Calculated properties

Calculations on BaV2Sb2 (P21/m) with r2SCAN meta-GGA (remark: the magnetic order is undecided) yield a net magnetic moment μ of 0.2 μB per atom.